{"formula": "Zn3NpAs3", "sg": "R-3, #148", "xc": "DFT-HSE06", "calculated E_g [eV]": 0.54}
{"formula": "C10H8O6Zn", "sg": "C2/c", "xc": "DFT-HSE06", "calculated E_g [eV]": 3.40}
{"formula": "wadsleyite (Mg2SiO4)", "sg": "Imma", "xc": "GW (G0W0@r²SCAN)", "calculated E_g [eV]": 8.36, "observed": "Mg2SiO4 (forsterite, Pnma): band gap = 8.4 eV (single crystal)"}
{"formula": "PtPd5Sr8", "sg": "I-4, #82", "xc": "DFT-r2SCAN", "calculated E_g [eV]": 0.00}
{"formula": "Mg6NiCoO8", "sg": "P4/mmm", "xc": "DFT-HSE06", "calculated E_g [eV]": 4.45}
{"formula": "RbHClF", "sg": "Ima2", "xc": "DFT-r2SCAN", "calculated E_g [eV]": 5.68}
{"formula": "Co4ZnCu3O12", "sg": "Im-3, #204", "xc": "DFT-HSE06", "calculated E_g [eV]": 0.00}
{"formula": "majindeite (Mo3Mg2O8)", "xc": "DFT-HSE06", "calculated E_g [eV]": 2.98}
{"formula": "Rb3Mn2I2Cl5", "sg": "I4/mmm", "xc": "DFT-HSE06", "calculated E_g [eV]": 4.79}
{"formula": "C12H17NO5S", "sg": "P-1", "xc": "DFT-HSE06", "calculated E_g [eV]": 5.00}
{"formula": "Cu2Ca", "sg": "P6/mmm, #191", "xc": "DFT-r2SCAN", "calculated E_g [eV]": 0.00}
{"formula": "Np2NaS3", "sg": "Immm, #71", "xc": "DFT-r2SCAN", "calculated E_g [eV]": 0.00}
{"formula": "ScP2Se6", "sg": "R3", "xc": "DFT-HSE06", "calculated E_g [eV]": 0.00}
{"formula": "MgCaRb2Sb2", "sg": "P-4m2, #115", "xc": "r²SCAN+rVV10", "calculated E_g [eV]": 1.66}
{"formula": "NpCs2Br5Cl", "sg": "I4mm, #107", "xc": "DFT-HSE06", "calculated E_g [eV]": 3.27}
{"formula": "HfRb2Br2F4", "sg": "I4/mmm, #139", "xc": "DFT-HSE06", "calculated E_g [eV]": 6.73}